DFT results

| compound | symmetry | functional | result |
|---|---|---|---|
| Ni5Pt2Cu | I4/mmm | r2SCAN | nearest-neighbour bond length d(Ni–Cu) 2.46 Å; shortest Ni–Ni bond length 2.46 Å; nearest-neighbour bond length d(Ni–Pt) 2.61 Å |
| LaMnIrSi₂ | I-4m2 | r2SCAN | nearest-neighbour bond length d(Ir–Si) 2.45 Å; nearest-neighbour bond length d(Mn–Si) 2.45 Å; nearest-neighbour bond length d(La–Si) 3.17 Å |
| La₈RhPt₂ | C2/m | r2SCAN | nearest-neighbour bond length d(La–Rh) 2.79 Å; nearest-neighbour bond length d(La–Pt) 3.00 Å |
| C6H7ClN2O2 | P-1 | r2SCAN+rVV10 | nearest-neighbour bond length d(H–Cl) 2.01 Å |
| Sr₂Pd₃Sb₂ | P2₁/c | r2SCAN+rVV10 | nearest-neighbour bond length d(Pd–Sb) 2.59 Å; nearest-neighbour bond length d(Sr–Pd) 3.06 Å |
| CuZrTe2 | P21/m | r2SCAN+rVV10 | nearest-neighbour bond length d(Cu–Te) 2.59 Å; nearest-neighbour bond length d(Zr–Te) 2.88 Å |
| LaAu₆In₂ | Immm | r2SCAN | shortest Au–Au bond length 2.70 Å; nearest-neighbour bond length d(Au–In) 2.79 Å; nearest-neighbour bond length d(La–Au) 3.16 Å |
| Li₂CoAlO₄ | C2/m | r2SCAN+U | nearest-neighbour bond length d(Al–O) 1.90 Å; nearest-neighbour bond length d(Co–O) 1.92 Å; nearest-neighbour bond length d(Li–O) 2.06 Å |
| BiMgTi(PO4)3 | R3c | r2SCAN | nearest-neighbour bond length d(P–O) 1.50 Å; nearest-neighbour bond length d(Ti–O) 1.92 Å; nearest-neighbour bond length d(Mg–O) 2.12 Å; nearest-neighbour bond length d(Bi–O) 2.28 Å |
| HfVInC | P6₃mc | r2SCAN | nearest-neighbour bond length d(V–C) 2.08 Å; nearest-neighbour bond length d(Hf–C) 2.24 Å; nearest-neighbour bond length d(V–In) 2.93 Å |
| Ca10Sn6F | I-42m | r2SCAN | nearest-neighbour bond length d(Ca–F) 2.38 Å; shortest Sn–Sn bond length 2.90 Å; nearest-neighbour bond length d(Ca–Sn) 3.18 Å |
| CaAg₂S₂ | P-3m1 | r2SCAN | nearest-neighbour bond length d(Ag–S) 2.64 Å; nearest-neighbour bond length d(Ca–S) 2.86 Å |
| Rb₂NaTlAs₂ | Ibam | r2SCAN+rVV10 | nearest-neighbour bond length d(Tl–As) 2.80 Å; nearest-neighbour bond length d(Na–As) 3.01 Å; nearest-neighbour bond length d(Rb–As) 3.52 Å |
| MgMn₂B₆ | Immm | r2SCAN | shortest B–B bond length 1.71 Å; nearest-neighbour bond length d(Mn–B) 2.08 Å; nearest-neighbour bond length d(Mg–B) 2.78 Å |
| YZn₄ | Cmcm | r2SCAN | shortest Zn–Zn bond length 2.40 Å; nearest-neighbour bond length d(Y–Zn) 3.10 Å |
| K6GeBr8 | R-3 | r2SCAN+rVV10 | nearest-neighbour bond length d(Ge–Br) 2.83 Å; nearest-neighbour bond length d(K–Br) 3.26 Å |